First-principles data

rev-vdW-DF2 gives SiHCl2 adsorbed on Si-terminated MnP-type RhSi(011) (axes b < a < c) precovered with 4.4 PF3 per nm² (surface cell area 1.58 nm²) (remark: this method missed its lab check on clean surfaces) an E_form (ref. HCl(g), SiH₄(g), H₂(g)) of -1.75 eV.
optB88-vdW//rev-vdW-DF2 predicts that the SiHCl₂/NiSi(111) adsorption system (Ni/Si-terminated, 8.6 CO/nm² preadsorbed) (surface cell area 1.16 nm²) (remark: the same calculation in rev-vdW-DF2 missed its lab check on clean surfaces; the layer rearranges into a higher form than its reference, and a lower one may exist) has an E_form (ref. HCl(g), SiH₄(g), H₂(g)) of -1.89 eV and an adsorption energy difference from the bare surface (positive if weaker) of 0.87 eV.
r2SCAN+rVV10//rev-vdW-DF2 gives SiI on Si-terminated TaSi₂(101̄2) with 7.9 preadsorbed Si atoms per nm² (surface cell area 1.53 nm²) (remark: the same calculation in rev-vdW-DF2 missed its lab check on clean surfaces; the surface itself rearranges) an E_form (ref. SiH₄(g), HI(g), H₂(g)) of -1.40 eV and an adsorption energy difference from the bare surface (positive if weaker) of 0.30 eV.
DFT-HSE06 gives the H interstitial near the Al₂O₃/4H-SiC(0001) interface (0.2 Å into the amorphous Al2O3 from interface 2, the C face, (000-1), of 4H-SiC against Al2O3, bonded to 1 C at charge +1, bonded to 1 C at charge -1, Fermi level at the VBM of 4H-SiC, against H2 molecules) (remark: one site in one model; includes a wider rearrangement of the stack; not converged with the cell's size; not checked against measurements) an E_f (q = +1) of -1.70 eV and an E_f (q = -1) of -0.55 eV.
optB88-vdW//rev-vdW-DF2 predicts that Rh(cod)Cp adsorbed on Rh(211) precovered with 1.1 (Cp) per nm² (1.78 nm² cell, cod: 1,5-cyclooctadiene) (remark: the same calculation in rev-vdW-DF2 missed its lab check on clean surfaces) has a formation energy (against Rh(cod)Cp(g)) of -2.54 eV and an adsorption energy difference from the bare surface (positive if weaker) of 0.53 eV.
r2SCAN+rVV10//rev-vdW-DF2 gives SiH2CH3 adsorbed on Ru/Si-terminated CsCl-type RuSi(110) precovered with 6.2 CO per nm² (0.97 nm² cell) (remark: the same calculation in rev-vdW-DF2 missed its lab check on clean surfaces) an E_form (ref. CH₄(g), SiH₄(g), H₂(g)) of -1.09 eV and an adsorption energy difference from the bare surface (positive if weaker) of 0.16 eV.
RPBE//rev-vdW-DF2 predicts that CH₂CHCHC adsorbed on Al/Cu-terminated θ-CuAl₂(101) (remark: the same calculation in rev-vdW-DF2 missed its lab check; the surface itself rearranges) has a formation energy with CH₄(g) and H₂(g) as reference states of 6.20 eV.
rev-vdW-DF2 predicts that SiH₂Cl adsorbed on an IrSi(011) slab (axes b < a < c), Si-terminated and precovered with 7.6 Si per nm² (surface cell area 1.57 nm²) (remark: this method missed its lab check on clean surfaces) has an E_form (ref. SiH₄(g), HCl(g), H₂(g)) of -1.58 eV and an adsorption energy difference from the bare surface (positive if weaker) of 0.85 eV.
r2SCAN+rVV10 predicts that the O interstitial near the amorphous HfO₂/monolayer MoS₂ interface (5.5 Å into the amorphous HfO2 from interface 1, bonded to 1 Hf + 1 O at charge +1, bonded to 3 Hf at charge -2, Fermi level at the VBM of monolayer MoS2, against O2 molecules) (remark: one site in one model; not checked against measurements) has an E_f (q = +1) of 1.03 eV and an E_f (q = 0) of 0.79 eV.
DFT-r2SCAN gives extra O atom at an interstitial site near the amorphous HfO₂/amorphous Al₂O₃ interface (a-HfO₂, 3.1 Å from interface 1, neighbours 2 Hf + 1 O at q = +2, 3 Hf at q = -2, E_F = VBM of a-HfO₂, μ from the O₂ molecule) (remark: one site in one model; not checked against measurements) an E_f (q = +1) of 0.71 eV.
RPBE//rev-vdW-DF2 gives Pt(CH3)3Cp adsorbed on Si-terminated PtSi(011) (axes b < a < c) precovered with 3.8 CH3 per nm² (surface cell area 1.58 nm²) (remark: the same calculation in rev-vdW-DF2 missed its lab check on clean surfaces) a formation energy (against Pt(CH3)3Cp(g)) of 0.26 eV.
optB88-vdW//rev-vdW-DF2 gives CHCHCC adsorbed on the Al-terminated Ni₂Al₃(101̄1) surface (remark: the same calculation in rev-vdW-DF2 missed its lab check) a formation energy with CH₄(g) and H₂(g) as reference states of 4.63 eV.
r2SCAN+rVV10//rev-vdW-DF2 gives the Al(CH₃)₂/CoAl(110) adsorption system (Al/Co-terminated, 3.3 PF₃/nm² preadsorbed) (surface cell area 0.91 nm²) (remark: the same calculation in rev-vdW-DF2 missed its lab check on clean surfaces; an adsorbed state may be short-lived; the slab's lower magnetic state isn't used) an energy of formation from Al(s), CH₄(g) and H₂(g) of -0.15 eV and an adsorption energy difference from the bare surface (positive if weaker) of -0.12 eV.
DFT-HSE06 predicts that hydrogen interstitial (H_i) in amorphous Sn-Zn oxide with Sn:Zn = 1:1 (O of the OH group coordinated to 1 Sn + 1 Zn, avg. of 3 sites, ε_F at CBM, vs. 1/2 H₂) (remark: a learned potential made the glass; not checked against measurements) has an E_f (q = +1) of -1.01 eV.
DFT-r2SCAN gives Ga replacing Si near the interface of Si₃N₄ on the polar Al₀.₂₅Ga₀.₇₅N surfaces (1.9 Å into the amorphous Si3N4 from interface 1, the metal face, (0001), of Al0.25Ga0.75N against Si3N4, at a site bonded to 4 N, Fermi level at the VBM of Al0.25Ga0.75N, against α-Ga and Si) (remark: one site in one model; includes a wider rearrangement of the stack; the defect moves or rebonds away from this site; not checked against measurements) an E_f (q = +1) of 2.25 eV.
DFT-r2SCAN predicts that an O vacancy near the interface of monoclinic-phase ZrO₂(001) on an amorphous SiO₂ layer (4.6 Å into the amorphous SiO2 from interface 2, at a site bonded to 2 Si, Fermi level at the VBM of monoclinic ZrO2, against O2 molecules) (remark: one site in one model; not checked against measurements) has an E_f (q = +1) of 5.12 eV and an E_f (q = 0) of 5.77 eV.
DFT-r2SCAN gives extra O atom at an interstitial site near the amorphous Al₂O₃/amorphous In₃GaZn₂O₈ interface (6.2 Å into the amorphous In3GaZn2O8 from interface 2, bonded to 1 In + 2 O at charge +2, bonded to 2 In + 1 Zn at charge -2, Fermi level at the VBM of amorphous In3GaZn2O8, against O2 molecules) (remark: one site in one model; not checked against measurements) an E_f (q = +1) of 0.16 eV and an E_f (q = 0) of 0.45 eV.
DFT-HSE06 predicts that interstitial H near the interface of Si3N4 on GaN(1-100) (2.2 Å into the GaN from interface 2, bonded to 1 N at charge +1, bonded to 3 Ga at charge -1, Fermi level at the VBM of GaN, against H2 molecules) (remark: one site in one model; its rebonding leaves an atom further out short of a bond; the defect moves or rebonds away from this site; the H stays a proton, with its electrons on the stack's own atoms; not checked against measurements) has an E_f (q = 0) of 1.99 eV.
HISS gives interstitial Cl in amorphous In-Ga oxide (In:Ga = 1:2) (at a site where it rests at charge -1 as a chloride ion, with Cl bonded to Ga at 2.45 Å, In at 2.84 Å, In at 2.99 Å, Fermi level at the conduction band minimum, against ½Cl2) (remark: a learned potential made the glass; not checked against measurements; one site in one model; includes a lasting rearrangement of the glass) an E_f (q = -1) of -1.25 eV.
DFT-r2SCAN gives a Ge monovacancy in the vicinity of the Si₀.₇₅Ge₀.₂₅(110)/SiO₂ interface with Si₀.₇₅Ge₀.₂₅ epitaxially strained to Si (interface 1, 6.8 Å into the Si₀.₇₅Ge₀.₂₅, site coordinated by 1 Ge and 3 Si, Fermi level at the valence-band maximum of Si₀.₇₅Ge₀.₂₅, relative to Ge) (remark: one site in one model; a nearby site is lower; a lower state of another sort isn't counted; not converged with the cell's size; not checked against measurements) an E_f (q = +1) of 3.93 eV.
DFT-HSE06 predicts that the As_Al substitutional defect near the Al₂O₃/In₀.₅Ga₀.₅As(001) interface (cation-terminated In₀.₅Ga₀.₅As face) (1.5 Å into the amorphous Al2O3 from interface 1, the upper cation-terminated (001) face of In0.5Ga0.5As against Al2O3, at a site bonded to 4 O, Fermi level at the VBM of In0.5Ga0.5As, against grey As and fcc Al) (remark: one site in one model; not converged with the cell's size; a hybrid's energy for a metal is a doubtful reference; not checked against measurements) has an E_f (q = -1) of 5.54 eV.
HISS gives H interstitial near the Ge(001) interface with Al₂O₃ (0.7 Å into the amorphous Al2O3 from interface 1, the upper (001) face of Ge against Al2O3, bonded to 1 O at charge +1, bonded to 1 O at charge -1, Fermi level at the VBM of Ge, against H2 molecules) (remark: one site in one model; its depth differs with its charge; not checked against measurements) an E_f (q = +1) of -2.07 eV.
rev-vdW-DF2 gives Zr(N(CH3)2)3 adsorbed on Al-terminated D023-ZrAl3(110) (remark: this method missed its lab check) a ΔE_f [Zr(s), CH₄(g), NH₃(g), H₂(g) reference] of 1.91 eV.
DFT-r2SCAN predicts that interstitial C near the interface of SiO2 on 4H-SiC(11-20) (0.7 Å into the 4H-SiC from interface 2, bonded to 1 C + 3 Si at charge +2, bonded to 1 C + 3 Si at charge -2, Fermi level at the VBM of 4H-SiC, against graphite) (remark: one site in one model; includes a wider rearrangement of the stack; the defect moves or rebonds away from this site; not converged with the cell's size; not checked against measurements) has an E_f (q = -1) of 3.77 eV and an E_f (q = -2) of 5.45 eV.